First-principles data

Compound; Case; Theory; Remark; Average ECN of Ce; Average bond length around cerium [Å]; Average q_Bader(Ce) [e]; Average change in bond vectors far from the dopants [Å]
a free-standing (001) film of 6 cation layers cut from polar orthorhombic (Pca21) Hf0.5Zr0.5O2; polar axis c, Hf and Zr in alternate planes, 1×2 cell, with 2 × (OH⁻ added on the positive face and H⁺ added on the negative face), doped with 1 Ce for Hf per 53 Å² cell, dopants in the outermost cation layer at the polarization's negative face; r2SCAN+rVV10; not checked against measurements; 5.6; 2.267; 2.37; 0.01